Formula & Space group & Method & Volume per atom [Å3/atom] \\
\hline
Ca-Au-Pd compound Ca2AuPd & P4/mmm & HISS+SOC & 23.3 \\